Computed values

Calculations on a Zn atom (bonded to 5 O; to 4 O without the defect; 2.50 Å from the defect) at interstitial H (charge -1; as a hydroxyl; nearest metals Ga at 2.3 Å, Zn at 2.5 Å, Zn at 2.8 Å, Zn at 2.9 Å and Zn at 3.0 Å) in a-Ga-Zn-O (cation ratio Ga:Zn = 1:1) with DFT-r2SCAN (remark: such values missed their lab check; a learned potential made the glass; metals trap two of the electrons, and in HSE06 such forms are almost never as stable as charge +1; includes a lasting rearrangement of the glass) yield a ⁶⁷Zn quadrupole coupling constant (C_Q) of -10.9 MHz and an asymmetry parameter of the nuclear quadrupole interaction of 0.82.
Calculations on the reaction Al-O + H2O → Al-OH + H-O of one molecule with one Al-O bond in amorphous MgAl2O4 (lowest found in a search over such bonds) with r²SCAN on r²SCAN+rVV10 geometries (remark: the same calculation in r2SCAN+rVV10 missed its lab check on reaction energies; a learned potential made the glass; the search is unsure in glasses with a metal; the attacked bond doesn't fully break; includes a lasting rearrangement of the glass) yield an energy of the product minus that of the free molecule plus the empty glass of -1.02 eV.
Calculations on an O atom (bonded to 4 In at 2.15 to 2.34 Å) in a-In-Zn-O (cation ratio In:Zn = 5:1) (defect-free, quenched sample 2) with LAK on r²SCAN geometries (remark: such values missed their lab check; a learned potential made the glass) yield a ¹⁷O NMR quadrupolar coupling parameter C_Q of 3.06 MHz.
With transition-state theory on ωB97M-V//r²SCAN+rVV10, we obtain for acetic acid adsorbed on amorphous Al2O3 with 7.2 OH per nm² (1.11 nm² cell) (remark: not checked against measurements; includes a surface proton's move; one patch of a glass that a learned potential made; the slab has a lower form) an Arrhenius activation energy for molecular desorption (250 °C) of 1.36 eV, a base-10 logarithm of the rate constant for desorption of the intact molecule in s⁻¹ at 150 °C of 2.2, a base-10 logarithm of the rate constant for desorption of the intact molecule in s⁻¹ at 250 °C of 5.3, a base-10 logarithm of the rate constant for desorption of the intact molecule in s⁻¹ at 350 °C of 7.4 and a base-10 logarithm of the rate constant for desorption of the intact molecule in s⁻¹ at 450 °C of 8.9.
With transition-state theory on ωB97M-V//r²SCAN+rVV10, we obtain for the reaction [C4H8O]* + Mo(CO)6 → [C4H8O]Mo(CO)5* + CO at a full inhibitor layer of butanal (bound by butanal → C4H8O*; 0.9 per nm²) on amorphous Si3N4 with 4.3 NH2 and 4.3 NH per nm² (1.16 nm² cell, gas at 10 Pa) (remark: not checked against measurements; a higher saddle may lie on the way; from a constrained structure, not a true saddle; its edge-sharing tetrahedra may be unusually reactive; one patch of a glass that a learned potential made; the slab has a lower form; with estimated vibrations) a decadic logarithm of the rate coefficient in s⁻¹ for reaction out of the adsorbed state at 250 °C of -12.9.
Calculations on the reaction Ti-O + NH3 → Ti-NH2 + H-O of one molecule with one Ti-O bond in TiO2 in non-crystalline form (at one 2.02 Å bond picked as typical, with the attacked Ti bonded to 6 O, and the leaving O to 3 Ti at angles of 109° and 129° to the bond) with rev-vdW-DF2 on r²SCAN+rVV10 geometries (remark: not checked against measurements; a learned potential made the glass; other bonds change too; the search is unsure in glasses with a metal) yield a reactant complex energy with respect to the isolated molecule and the empty glass of 1.56 eV.
Calculations on one Na atom on a freestanding ML h-BN membrane with a single B-site vacancy (V_B) (where it lands, in a periodic sheet of 71 atoms) with r²SCAN+rVV10 yield an absolute HOMO level on the vacuum scale, atom side of -5.28 eV and a bottom empty electronic level, measured from the vacuum level on the side where the atom sits of -3.41 eV.
Calculations on a surface Rh atom (bonded to 9 Rh; level with the surface's top heavy atom; one of 16 alike) of uncovered (111) face of rhodium with r²SCAN on r²SCAN+rVV10 geometries yield a ground-state Bader charge of Rh of -0.05 e and a Rh Bader charge (core-hole state, incl. hole charge) of -0.16 e.
With HSE06 on r²SCAN geometries, we obtain for a Ga atom (neighbours O at 1.81, 1.84 and 1.88 Å; nearest metal Zn at 2.93 Å; 1.62 Å from the defect) with the most spin in its sphere at an O vacancy (charge +1; the missing O was bonded to 1 In, 1 Ga and 2 Zn; nearest metals Ga at 1.6 Å, Zn at 1.8 Å, In at 2.6 Å, Zn at 2.8 Å and Ga at 3.4 Å) in amorphous In-Ga-Zn oxide (In:Ga:Zn = 1:3:2) (remark: not checked against measurements; a learned potential made the glass; this method's Ga and In couplings were 30 to 70% too small in two measured radicals; the isotropic part lacks core polarization; this form is never the stable one in HSE06) an isotropic hyperfine coupling a_iso of gallium-69 of 2098 MHz, a smallest-magnitude principal component of the ⁶⁹Ga HFC tensor of 2022 MHz, a ⁶⁹Ga hyperfine principal value (intermediate in magnitude) of 2025 MHz and a gallium-69 principal hyperfine parameter A of largest magnitude of 2249 MHz.
Calculations on hexagonal MoAl5 [P6322, #182] (r2SCAN structure) with r²SCAN + Boltzmann transport with a constant mean free path (remark: this method missed its lab check; a component's sign depends on the scattering that is assumed) yield an ordinary Hall coefficient R0 at 295 K in a weak field parallel to a (negative for electron-like carriers) of -4.86 ×10⁻¹⁰ m³/C, a low-field ordinary Hall coefficient RH at 295 K for B ∥ c of 0.408 ×10⁻¹⁰ m³/C and an orientation-averaged normal Hall coefficient at 295 K (low field, negative for n-type conduction) of -3.11 ×10⁻¹⁰ m³/C.
Calculations on an isolated system of one neutral lithium atom and one neutral argon atom (lowest electronic state found, relative to the separate atoms) with scalar-relativistic PBE0 (remark: not checked against measurements) yield a two-body interaction energy at 2 Å separation of 0.529 eV, a two-body interaction energy at 2.2 Å separation of 0.299 eV, a two-body interaction energy at 2.4 Å separation of 0.195 eV, a two-body interaction energy at 2.6 Å separation of 0.140 eV, a two-body interaction energy at 2.8 Å separation of 0.104 eV and a two-body interaction energy at 3 Å separation of 0.076 eV.
With self-consistent HSE06 on r²SCAN+rVV10 geometries, we obtain for wurtzite Al0.67Sc0.33N(0001) sandwiched between short-circuited Re(0001) electrodes (8 cation planes thick, ordered alloy with zigzag chains of the rarer cation, hcp Re strained to fit the film, abrupt single-domain model) (remark: not checked against measurements; a hybrid is unreliable in the metal) an out-of-plane internal field E_int in the film (positive if parallel to the polarization) of 0.1 MV/cm.
Calculations on CH3CHCHCCH adsorbed on IrAl(110) exposing both Al and Ir atoms with RPBE//rev-vdW-DF2 (remark: the same calculation in rev-vdW-DF2 missed its lab check) yield an energy of adsorption (negative = exothermic) of -1.52 eV and an energy of formation from CH4(g) and H2(g) of 6.19 eV.
Calculations on gaseous Rh(allyl)3 with PBE0-D3(BJ) yield a shortest Rh-C bond in the coordination sphere of the central atom of 2.123 Å, a longest center-to-ligand Rh-C distance of 2.214 Å, a q(Rh) of the central atom, IAO of 0.80 e and a QTAIM atomic charge q(Rh) at the central atom of 0.53 e.
Calculations on an O atom (bonded to 4 In; 2.82 Å from the defect) at interstitial H (charge -1; as a hydroxyl; nearest metals In at 2.6 Å, In at 2.7 Å, In at 2.8 Å, In at 2.9 Å and In at 2.9 Å) in amorphous In2O3 with LAK on r²SCAN geometries (remark: such values missed their lab check; a learned potential made the glass; it may ionize in a larger cell; metals trap two of the electrons, and in HSE06 such forms are almost never as stable as charge +1; includes a lasting rearrangement of the glass) yield a ¹⁷O NMR quadrupolar coupling parameter C_Q of -1.50 MHz.
Calculations on Ru on Ti's site in Pb2ZrTiO6 [R3m] with r²SCAN with HSE06 band edges (remark: less sure for a partly filled d or f shell; a charge may not be stable; the host's gap is unsure) yield a (4+/3+) defect level above the top of the valence band of 0.33 eV, a (4+/3+) defect level below the bottom of the conduction band of 3.55 eV, a (3+/2+) defect level above the top of the valence band of 0.41 eV, a (3+/2+) defect level below the bottom of the conduction band of 3.46 eV, a (2+/+) defect level above the top of the valence band of 0.44 eV and a (2+/+) defect level below the bottom of the conduction band of 3.44 eV.